| Compound | Space group | expt. | Functional | Result |
|---|---|---|---|---|
| cubic CrKRb2F6 | - | - | r2SCAN+U | density 3.65 g/cm³; energy above competing phases -38 meV/atom |
| Ti2Mg3O7 | C2/m, No. 12 | - | HSEsol | net moment 0.00 μB/atom |
| K2Al2Si3O10·2H2O | Fdd2, No. 43 | - | r2SCAN+rVV10 | density 2.18 g/cm³; energy above competing phases 19 meV/atom; cohesive energy 5.45 eV/atom |
| Be3B14 | R3m, No. 160 | - | r2SCANh | net moment 0.00 μB/atom |
| LaTeF | P4/nmm | - | r2SCAN+rVV10 | net moment 0.00 μB/atom |
| GaCr2C | P63/mmc, No. 194 | - | r2SCAN | largest atomic moment 1.84 μB; magnetisation 0.00 T; size of the spin polarisation at Fermi level 0.0 %; lead of parallel spins over the best other order -102 meV per magnetic atom |
| CuF2·2H2O | C2/m, No. 12 | - | constrained RPA (on PBEsol's bands without spin) | repulsion U in the frontier d bands by constrained RPA 4.9 eV; ratio U/W of the frontier d bands by constrained RPA 5.63; ratio of the cost of moving an electron between two ions to its orbitals' spread by hopping 5.91 |
| IrBi3I2 | C2/m, No. 12 | - | r2SCAN+rVV10 | energy of formation -0.22 eV/atom |
| Na2O | P4/nmm | Na2O (Fm-3m): formation enthalpy -415.9 kJ/mol (298 K) | r2SCAN | energy of formation -1.25 eV/atom |
| CuRa2TeO6 | I4/mmm, No. 139 | - | r2SCAN | density 8.51 g/cm³; energy above competing phases 35 meV/atom; cohesive energy 4.52 eV/atom |
| Hf4CoP | I422 | - | r2SCAN | largest atomic moment 1.24 μB; magnetisation 0.00 T; size of the spin polarisation at Fermi level 0.0 %; lead of parallel spins over the best other order -85 meV per magnetic atom |
| SbONCl8 | C2 | - | r2SCAN+D4 | calculated band gap 1.48 eV |
| VOF2 | Fdd2 | VOF2 (phase not stated): density 3.396 g/cm³ (293 K, pycnometry) | PBE | density 2.53 g/cm³; energy above competing phases 57 meV/atom; cohesive energy 5.37 eV/atom |
| TlNi4Y | F-43m, No. 216 | - | r2SCAN | volume 14.4 Å³/atom |
| Ru3B2 | P63/mmc | - | r2SCAN | density 9.94 g/cm³; cohesive energy 6.31 eV/atom; states at Fermi level 0.77 per eV per atom |
| TaOF3 | R3m, No. 160 | - | r2SCAN+rVV10 | exfoliation energy 10.9 meV/Å² |